We ran ωB97M-V//ωB97X-D3(BJ) on the gas-phase dissociation Ti(MeCp)F3⁻ → TiF3⁻ + MeCp (remark: not checked against measurements) and found that its dissociation energy at 0 K is 3.26 eV.
We ran r2SCAN with semicore states on a Ga atom (bonded to 4 O at 1.82 to 1.96 Å) in amorphous In-Ga mixed oxide with a molar In-to-Ga ratio of 1:1 (defect-free, quenched sample 3) (remark: such values missed their lab check; a learned potential made the glass; the sign means little, as η is near 1) and found that its quadrupole coupling C_Q of ⁷¹Ga is 24.8 MHz.
We ran HSE06 on a vacancy of Ge next to a vacancy of Si in zinc-blende SiGe (space group F-43m) (an ordered alloy, charge -2, spin 1, about Cs symmetry, nucleus: Si with 4 Ge at 2.40 to 2.42 Å, 8.06 Å from the atom with the most spin, mean of 2 alike) (remark: the isotropic part lacks core polarization) and found that its principal ²⁹Si hyperfine value (smallest in size) is -5.24 MHz, its principal ²⁹Si hyperfine value (middle in size) is -5.33 MHz and its principal ²⁹Si hyperfine value (largest in size) is -8.47 MHz.
We ran r2SCAN+rVV10 with PBEsol's Born charges and ε∞ on aluminum-doped TiO2 anatase (2 Al in place of titanium and 1 vacant oxygen site in 8 formula units) (lowest arrangement found, (101) film at +2% biaxial strain, space group P-1, the ideal anatase cell's axes, single domain at 0 K and fixed strain) (remark: this method missed its lab check; for one orientation of the dopants) and found that its mean static permittivity is 19.4, its static permittivity normal to the film is 15.6, its static permittivity along a is 16.1, its static permittivity along b is 23.4 and its static permittivity along c is 18.8.
When C2H6 on the mixed cobalt/silicon-terminated CoSi (100) surface is calculated with detailed balance with unit sticking on optB88-vdW//rev-vdW-DF2 (remark: the same calculation in rev-vdW-DF2 missed its lab check on binding energies), the log10 of the desorption rate constant in s⁻¹ (200 °C) is 10.8, the log10 of the desorption rate constant in s⁻¹ (300 °C) is 11.4 and the log10 of the desorption rate constant in s⁻¹ (400 °C) is 11.8.
When a C atom (in C6H6N; bonded to H and 2 C; one of 4 alike) of the adsorbed product of the step OH* + aniline → NHPh* + H2O on hydroxylated monoclinic ZrO2(-111), with 4.5 bridging OH per nm² (coverage 0.75 per nm²) is calculated with r2SCAN on r2SCAN+rVV10 geometries (remark: the product may have lower forms), the Bader charge of C (ground state) is -0.13 e, the Bader charge of C (with the core hole, counting its charge) is -1.25 e, the adsorbate's gain of Bader electrons with the core hole (which overstates the charge transfer) is 0.18 and the range of the initial-state C 1s shifts over the like atoms (highest less lowest) is 0.34 eV.
When the Σ3 (111)[1-10] symmetric tilt grain boundary in diamond-cubic Ge is calculated with HSE06 (remark: not checked against measurements), the grain boundary energy is 0.036 J/m².
We ran HSE06-D3(BJ)//r2SCAN+rVV10 with a ωB97M-V cluster correction on the etch step (*O)SiF3 + HCl(g) → *OH + SiClF3(g) (HCl breaking the last Si-O back bond) on low-cristobalite SiO2(101) carrying 4.9 single silanol (≡Si–OH) sites per nm² (1.63 nm² cell) (remark: not checked against measurements) and found that its adsorption energy before reaction (negative if bound) is -0.41 eV, its reaction energy (from the separated reactants to the separated products) is 0.57 eV, its reaction energy (from the separated reactants to the adsorbed products, before desorption) is 0.23 eV and its desorption energy of the gaseous product is 0.35 eV.
When an O atom (neighbours Zn at 2.07 Å (which has 4 O), In at 2.16 Å (4 O), In at 2.21 Å (6 O), In at 2.24 Å (6 O); 3.97 Å from the defect) at an O vacancy holding one H (charge 0; as H on metal; the missing O was bonded to 3 In and 1 Zn; nearest metals In at 1.8 Å, Zn at 2.1 Å, In at 2.2 Å, In at 2.4 Å and Ga at 3.3 Å) in amorphous 2:1:1 indium-gallium-zinc oxide is calculated with LAK on r2SCAN geometries (remark: a learned potential made the glass; it may ionize in a larger cell; this form is never the stable one in HSE06), the net s spin on the atom (in its PAW sphere) is 0.003 electrons and the net p spin on the atom (in its PAW sphere) is 0.035 electrons.
We ran r2SCAN-D4/SMD//B3LYP-D4 with no outer waters on the aqueous conversion of [Zn(C5H8NO2)(H2O)4]⁺ (octahedral, singlet, ligand bound by 1 amine N and 1 carboxyl O) to [Zn(C5H8NO2)(H2O)3]⁺ (trigonal bipyramidal, singlet, ligand bound by 1 amine N and 1 carboxyl O) (balanced by liquid water; ligand, in any protonation state: L-prolinate) (remark: not checked against measurements) and found that its standard Gibbs energy change at 25 °C is 4.4 kJ/mol.
When monoclinic (P21/c) HfO2 with La on 6.25% of cation sites and F on 3.12% of anion sites (stress-free, one quasi-random Hf30La2O62F2 cell) is calculated with HSE06 (remark: not checked against measurements), the theoretical band gap (counting any defect levels) is 5.8 eV.
When SiH2OH* dissociation to SiHOH* + H* at the (110) surface of molybdenum is calculated with rev-vdW-DF2, the Si-H distance in the transition state (breaking bond) is 1.93 Å, the magnitude of the transition state's imaginary frequency (rigid slab) is 436 cm-1, the net Bader charge on the adsorbate in the transition state is -0.55 e and the zero-point correction to the forward barrier is -0.06 eV.
When the gas-phase dissociation Se(OH)(OMe)⁺ → Se(OH)⁺ + OCH3 is calculated with ωB97M-V//ωB97X-D3(BJ) (remark: not checked against measurements), the dissociation energy at 0 K is 3.04 eV.
We ran CCSD(T)//ωB97X-D3(BJ) on gas-phase YBr homolysis to Y and Br (remark: not checked against measurements; includes a large, rough spin-orbit shift; an atom's spin-orbit lowering may be too small) and found that its bond dissociation energy at 0 K is 4.58 eV.
When the gas-phase dissociative electron attachment e⁻ + Cu(acac)(CNMe) → Cu(CNMe)⁻ (as loosely held pieces) + acac (CNMe: methyl isocyanide, acac: acetylacetonato) is calculated with PBE0-D3(BJ)//ωB97X-D3(BJ) (remark: not checked against measurements), the thermochemical threshold energy at 0 K is 3.54 eV.
We ran r2SCAN+rVV10 on FE KNbO3 (tetragonal, P4mm, (001) orientation) contacted on both sides by TiC(001) electrodes shorted together (16 cation planes thick, ending in NbO2 below and KO above, rock-salt TiC strained to fit the film, abrupt single-domain model, at the bottom electrode) (remark: this method missed its lab check; the electrode is strained by up to 8.1%; sensitive to the k-mesh; carriers spilled into the film in r2SCAN+rVV10, so barriers and fields reflect a pinned band edge, not the interface; includes any change in the interface's bonding) and found that its change in the electron barrier on polarization switching (pointing away from the electrode minus toward it) is 0.58 eV, its change in the electron barrier on polarization switching (pointing away from the electrode minus toward it, scaled to a thick film) is 1.05 eV and its effective screening length is 0.123 Å.